DFT results

[PET-OMat-S (machine-learned potential)] RuAuSn4 (P4/mmm): bulk modulus B0 = 71 GPa
[DFT (PBEsol)] KYSeS (No. 12) (remark: doubtful: it relaxed to a cell whose proportions differ from the given one's by over 8%): bulk modulus B0 = 41 GPa
[DFT (PBEsol)] NaGeSb (No. 160): bulk modulus B0 = 30 GPa
[DFT (PBEsol)] CdS (No. 136): bulk modulus B0 = 56 GPa; vs experiment: CdS (wurtzite, P63mc): bulk modulus 62.7 GPa
[BEEF-vdW] SrCu2 (No. 191): bulk modulus B0 = 40 GPa
[PET-OMat-S (machine-learned potential)] Sc2AuIn (No. 123): bulk modulus B0 = 79 GPa
[DFT (PBEsol)] MgLaNS (No. 123): bulk modulus B0 = 98 GPa
[PET-OMAD-S (machine-learned potential)] CdSnPAs (No. 24): bulk modulus B0 = 58 GPa